Computed values

Calculations on a neutral chromium-on-calcium antisite defect in monoclinic Ca$_{2}$Cr$_{3}$O$_{8}$ [C2/m] (periodic cell with 26 atoms) with PBEsol yield a DOS within ~0.4 eV of E$_{F}$ of 0.482 states/eV per atom, a spin polarization near the Fermi level of 99.97 %, a total magnetization of the cell of 16 μ_B and a maximum atom-resolved spin moment of 2.387 μ_B.
With LDA, we obtain for a selenium dopant on a bromine site in a sheet of scandium bromide (doped with 4.17% selenium) an E$_{vac}$ − E$_{CBM}$ of 6.43 eV.
When NaCl (Fm-3m) is measured, the ionisation energy is 8.54 eV (photoelectric threshold). With HSE06@PBE, we obtain for a B1 sodium chloride(001) slab (film thickness 11.2 Å) an IP of 7.73 eV.
Calculations on P substituting for As in KZnAs [P-6m2] (1 in 12) with r2SCAN yield a cell length a of 4.187 Å, a c-axis lattice parameter of 5.178 Å, an avg. dopant–NN distance (3 neighbors) of 2.339 Å and a volume change per atom of -0.673 %.